Computed values

r²SCAN run on La2HfCo9 in R-3m finished: atomic volume = 14.8 Å³ per atom
r²SCAN run on Ta4CoNi in P4/mcc, tetragonal finished: average atomic basin volume of tantalum from Bader analysis = 16.0 Å³, average atomic basin volume of cobalt from Bader analysis = 14.0 Å³, average atomic basin volume of nickel from Bader analysis = 14.3 Å³
r²SCAN run on Ti3GaO in Cmcm, orthorhombic finished: unscreened intraband plasma energy = 3.27 eV, lowest of the three principal unscreened plasma energies = 2.01 eV, lowest plasmon energy ħω_pl = 17.17 eV, solar absorptance αs (opaque) = 44 %, luminous transmittance of a 10 nm thick film = 24 %, width of the energy range where the principal components of Re ε differ in sign = 0.00 eV
r²SCAN+rVV10 shifted to the HSE06 gap run on C16H16N2O5S in P21 finished: RI (long-wavelength limit) = 1.75, clamped-ion dielectric permittivity ε(∞) = 3.08, index of refraction at 589 nm = 1.80, long-wavelength Δn = 0.142, refractive-index anisotropy at 589 nm = 0.166, Abbe's number = 23
r²SCAN run on Bi2CmO4Cl in P4/mmm, tetragonal finished: maximum local spin magnetic moment μ_spin within a sphere = 6.49 Bohr magnetons
r²SCAN run on ThNi4Cd in F-43m, cubic finished: cadmium 4d occupation number per atom = 9.9, Cd 4d-band center vs. EF (occupied states) = -9.37 eV
r²SCAN+U run on Tl2Cu(CO3)2 in P2_1/c, monoclinic finished: electric field gradient Vzz at Cu = -15.2 ×10²¹ V/m², asymmetry parameter of the electric field gradient at Cu = 0.05, Cu quadrupolar coupling constant CQ (absolute value) = 81.0 MHz, max. NQR freq. (Cu) = 40.5 MHz
r²SCAN + spin-orbit coupling run on LaAg(SeO4)2 in P-3m1, trigonal finished: spin-orbit-induced spin splitting in the valence band = 0.00 meV, coefficient α of the SOC-induced valence-band spin splitting = 0.00 eV Å, CB spin splitting = 0.00 meV, conduction band spin splitting parameter αc = 0.00 eV Å
r²SCAN run on Ba2LaNbO6 in P2_1/c, monoclinic finished: average atomic basin volume of barium from Bader analysis = 23.7 Å³, average atomic basin volume of lanthanum from Bader analysis = 17.8 Å³, average atomic basin volume of niobium from Bader analysis = 8.9 Å³, average atomic basin volume of oxygen from Bader analysis = 14.6 Å³
r²SCAN+rVV10 run on HgGaPaBr6 in P-31c finished: mercury 5d occupation number per atom = 10, VBM-referenced center of mass of the occupied Hg 5d partial DOS = -4.54 eV, gallium 4s occupation number per atom = 1.9, VBM-referenced center of mass of the occupied Ga 4s partial DOS = -3.49 eV, gallium 4p occupation number per atom = 0.9, protactinium 6d occupation number per atom = 2.6
r²SCAN run on Mn2Co2NiIrAl2 in P-4m2, tetragonal finished: saturation magnetic polarisation Js = 1.08 T, spin polarization at the Fermi level = 63 %
r²SCAN run on MnIr7 in Fm-3m finished: unscreened intraband plasma energy = 6.96 eV, lowest of the three principal unscreened plasma energies = 6.60 eV, plasmonic quality factor −ε1/ε2 at 633 nm = 0.65, solar absorptance αs (opaque) = 23 %, luminous transmittance of a 10 nm thick film = 12 %, interband ε2 averaged over 800–2500 nm = 75